* 15R-zinc monosulfide: r²SCAN with HSE06 band edges p-type limit of EF − EV -0.37 eV, EC − EF at the n-type dopability limit 0.19 eV